Simulation summary

According to PBEsol + SOC, Bi1 Mg1 Pd6 (P4/mmm, tetragonal) has a temperature coefficient of resistivity at 300 K of 0.35 % per K, a volume resistivity at 77 K of 5.0 μΩ·cm, a ρ_wire (8 nm, 300 K, best of three axes) of 42 μΩ·cm, an electronic mean free path λ at T = 300 K weighted by contribution to the current of 9.4 nm, a transport relaxation time τtr (Drude model, 300 K) of 16 fs and an electronic thermal conductivity from the Wiedemann–Franz law at 300 K of 29 W/m-K.
At the PBEsol + SOC level, LiLaSn2 (Cmcm) shows a temperature coefficient of resistivity at 300 K of 0.35 % per K, a volume resistivity at 77 K of 11 μΩ·cm, a ρ_wire (8 nm, 300 K, best of three axes) of 67 μΩ·cm, an electronic mean free path λ at T = 300 K weighted by contribution to the current of 7.2 nm, a transport relaxation time τtr (Drude model, 300 K) of 12 fs and an electronic thermal conductivity from the Wiedemann–Franz law at 300 K of 15 W/m-K.
According to DFT (r2SCAN), shandite-type Rh3Pb2Se2 has a temperature coefficient of resistivity at 300 K of 0.35 % per K, a volume resistivity at 77 K of 18 μΩ·cm, a ρ_wire (8 nm, 300 K, best of three axes) of 110 μΩ·cm, an electronic mean free path λ at T = 300 K weighted by contribution to the current of 3.3 nm, a transport relaxation time τtr (Drude model, 300 K) of 8.3 fs and an electronic thermal conductivity from the Wiedemann–Franz law at 300 K of 8.5 W/m-K.
At the DFT (r2SCAN) level, AlB2-type TaB2 (P6/mmm, hexagonal) shows a temperature coefficient of resistivity at 300 K of 0.41 % per K, a volume resistivity at 77 K of 1.8 μΩ·cm, a ρ_wire (8 nm, 300 K, best of three axes) of 19 μΩ·cm, an electronic mean free path λ at T = 300 K weighted by contribution to the current of 5.6 nm, a transport relaxation time τtr (Drude model, 300 K) of 4.7 fs and an electronic thermal conductivity from the Wiedemann–Franz law at 300 K of 62 W/m-K.
According to DFT (r2SCAN), Al11 Ge1 Zr4 (Pmmm, orthorhombic) has a temperature coefficient of resistivity at 300 K of 0.39 % per K, a volume resistivity at 77 K of 2.0 μΩ·cm, a ρ_wire (8 nm, 300 K, best of three axes) of 31 μΩ·cm, an electronic mean free path λ at T = 300 K weighted by contribution to the current of 11 nm, a transport relaxation time τtr (Drude model, 300 K) of 15 fs and an electronic thermal conductivity from the Wiedemann–Franz law at 300 K of 40 W/m-K.
According to PBEsol + SOC, Hf3Ge2 (P4/mbm) has a temperature coefficient of resistivity at 300 K of 0.35 % per K, a volume resistivity at 77 K of 7.2 μΩ·cm, a ρ_wire (8 nm, 300 K, best of three axes) of 45 μΩ·cm, an electronic mean free path λ at T = 300 K weighted by contribution to the current of 3.9 nm, a transport relaxation time τtr (Drude model, 300 K) of 10 fs and an electronic thermal conductivity from the Wiedemann–Franz law at 300 K of 18 W/m-K.
According to PBEsol + SOC, famatinite Cu3SbS4 has a temperature coefficient of resistivity at 300 K of 0.37 % per K, a volume resistivity at 77 K of 13 μΩ·cm, an electronic mean free path λ at T = 300 K weighted by contribution to the current of 6.7 nm, a transport relaxation time τtr (Drude model, 300 K) of 18 fs, an electronic thermal conductivity from the Wiedemann–Franz law at 300 K of 9.0 W/m-K and a plasma frequency of 1.8 eV.
According to DFT (r2SCAN), Hf1 N4 Sc4 (R-3m, rhombohedral) has a temperature coefficient of resistivity at 300 K of 0.47 % per K, a volume resistivity at 77 K of 1.5 μΩ·cm, a ρ_wire (8 nm, 300 K, best of three axes) of 33 μΩ·cm, an electronic mean free path λ at T = 300 K weighted by contribution to the current of 6.4 nm, a transport relaxation time τtr (Drude model, 300 K) of 13 fs and an electronic thermal conductivity from the Wiedemann–Franz law at 300 K of 26 W/m-K.
At the PBEsol + SOC level, SrIrP (P213) shows a temperature coefficient of resistivity at 300 K of 0.38 % per K, a volume resistivity at 77 K of 8.0 μΩ·cm, a ρ_wire (8 nm, 300 K, best of three axes) of 88 μΩ·cm, an electronic mean free path λ at T = 300 K weighted by contribution to the current of 8.1 nm, a transport relaxation time τtr (Drude model, 300 K) of 17 fs and an electronic thermal conductivity from the Wiedemann–Franz law at 300 K of 14 W/m-K.
According to DFT (r2SCAN), Al2 Ba3 Ge2 (Immm, orthorhombic) has a temperature coefficient of resistivity at 300 K of 0.35 % per K, a volume resistivity at 77 K of 18 μΩ·cm, a ρ_wire (8 nm, 300 K, best of three axes) of 62 μΩ·cm, an electronic mean free path λ at T = 300 K weighted by contribution to the current of 4.8 nm, a transport relaxation time τtr (Drude model, 300 K) of 11 fs and an electronic thermal conductivity from the Wiedemann–Franz law at 300 K of 7.3 W/m-K.
At the PBEsol + SOC level, Au4 Ca1 Cd2 (I4/mmm, tetragonal) shows a temperature coefficient of resistivity at 300 K of 0.34 % per K, a volume resistivity at 77 K of 2.9 μΩ·cm, a ρ_wire (8 nm, 300 K, best of three axes) of 30 μΩ·cm, an electronic mean free path λ at T = 300 K weighted by contribution to the current of 13 nm, a transport relaxation time τtr (Drude model, 300 K) of 14 fs and an electronic thermal conductivity from the Wiedemann–Franz law at 300 K of 54 W/m-K.
According to PBEsol + SOC, Bi2 In1 Te4 (R-3m, rhombohedral) has a temperature coefficient of resistivity at 300 K of 0.34 % per K, a volume resistivity at 77 K of 25 μΩ·cm, a ρ_wire (8 nm, 300 K, best of three axes) of 110 μΩ·cm, an electronic mean free path λ at T = 300 K weighted by contribution to the current of 1.9 nm, a transport relaxation time τtr (Drude model, 300 K) of 3.4 fs and an electronic thermal conductivity from the Wiedemann–Franz law at 300 K of 6.7 W/m-K.
According to PBEsol + SOC, Ga6 Ir1 Sr1 (P4/mmm, tetragonal) has a temperature coefficient of resistivity at 300 K of 0.35 % per K, a volume resistivity at 77 K of 4.8 μΩ·cm, a ρ_wire (8 nm, 300 K, best of three axes) of 34 μΩ·cm, an electronic mean free path λ at T = 300 K weighted by contribution to the current of 6.7 nm, a transport relaxation time τtr (Drude model, 300 K) of 7.9 fs and an electronic thermal conductivity from the Wiedemann–Franz law at 300 K of 29 W/m-K.
At the DFT (r2SCAN) level, La1 Mg1 Pt4 (F-43m, cubic) shows a temperature coefficient of resistivity at 300 K of 0.34 % per K, a volume resistivity at 77 K of 7.5 μΩ·cm, a ρ_wire (8 nm, 300 K, best of three axes) of 54 μΩ·cm, an electronic mean free path λ at T = 300 K weighted by contribution to the current of 4.8 nm, a transport relaxation time τtr (Drude model, 300 K) of 7.7 fs and an electronic thermal conductivity from the Wiedemann–Franz law at 300 K of 22 W/m-K.
According to DFT (r2SCAN), Ni2 Si1 (Pmmn, orthorhombic) has a temperature coefficient of resistivity at 300 K of 0.38 % per K, a volume resistivity at 77 K of 1.5 μΩ·cm, a ρ_wire (8 nm, 300 K, best of three axes) of 20 μΩ·cm, an electronic mean free path λ at T = 300 K weighted by contribution to the current of 13 nm, a transport relaxation time τtr (Drude model, 300 K) of 23 fs and an electronic thermal conductivity from the Wiedemann–Franz law at 300 K of 63 W/m-K.
At the DFT (r2SCAN) level, Ag4 Sc1 (I4/m, tetragonal) shows a temperature coefficient of resistivity at 300 K of 0.36 % per K, a volume resistivity at 77 K of 1.7 μΩ·cm, a ρ_wire (8 nm, 300 K, best of three axes) of 24 μΩ·cm, an electronic mean free path λ at T = 300 K weighted by contribution to the current of 18 nm, a transport relaxation time τtr (Drude model, 300 K) of 25 fs and an electronic thermal conductivity from the Wiedemann–Franz law at 300 K of 75 W/m-K.